Computed values

## LiRhIn2 [Fm-3m]
MS2 results
density of states within about 0.2 eV of the Fermi level: 0.378 states/eV per atom
mean Fermi velocity: 8.946 10⁵ m/s

## α-MnTe [P6_3/mmc]
GGA-PBE results
largest spin moment on one atom: 3.988 μB
mean Fermi velocity: 2.884 10⁵ m/s
expt.: ordered moment 5 μB (NiAs type, for Mn)

## RbBe2BO3F2 [R32], in the unit cell of KBe2BO3F2
r²SCAN+D3(BJ) results
electron effective mass: 0.53 m_e

## Sr2HfNbO6 [P4/mmm], under uniaxial strain of +1.5% in the [110] direction
GGA-PBE results
volume: 13.9 Å³/atom

## Mn3Ni2AgP3 [Amm2], (001) plane strained biaxially by -0.8%
GGA-PBEsol results
magnetic moment: 0.69 μB/atom

## TiGe [Fm-3m]
GGA-PBEsol results
density: 5.941 g/cm³
mean distance to the nearest neighbour: 2.563 Å
lattice constant a: 5.126 Å
mean distance from the Ge site to its 6 nearest neighbours: 2.563 Å
expt.: TiGe (orthorhombic, Pmm2): density 5.86 g/cm³

## Ca3GeAs [Pm-3m]
SevenNet-0 (machine-learned potential) results
longitudinal speed of sound in a polycrystal: 4.421 km/s
transverse speed of sound in a polycrystal: 2.400 km/s
elastic Debye temperature: 247.0 K

## Mg2ZrTiO6 [I4mm]
DFT-LDA results
remark: doubtful
hole mass (harmonic mean over directions): 1.461 m_e

## CsRbSn2Br6 [P4/mmm]
DFT-LDA results
computed band gap: 0.58 eV

## HfNiSi [F-43m]
GGA-PBE results
computed smallest direct gap: 1.159 eV

## GeSi9C2 [P3m1], (0001) plane strained biaxially by +1.5%
GGA-PBE results
volume: 18.0 Å³/atom

## PdAuSn8 [C222], under uniaxial strain of +0.8% in the [010] direction
GGA-PBE results
density of states within about 0.2 eV of the Fermi level: 0.382 states/eV per atom

## Li2Au3H6 [C2/m]
GGA-PBE results
density: 7.364 g/cm³
mean distance to the nearest neighbour: 1.752 Å
lattice constant a: 5.400 Å
lattice constant b: 5.123 Å
lattice constant c: 10.31 Å
β of the conventional cell: 105.0 °

## MnAs [P63/mmc], started as wurtzite
MS2 results
remark: not the ground state; doubtful: it includes the strain energy of another functional's geometry
energy relative to the Pnma structure: 281.5 meV/atom

## hexagonal close-packed Ru
GGA-PBEsol results
remark: without LO-TO splitting
highest zone-center phonon: 267 cm-1

## NdOBr [Cmme], under uniaxial strain of +0.75% in the [100] direction
GGA-PBEsol results
largest spin moment on one atom: 2.832 μB
energy relative to the unstrained cell: 0.388 meV/atom
uniaxial stress, positive in tension: 0.737 GPa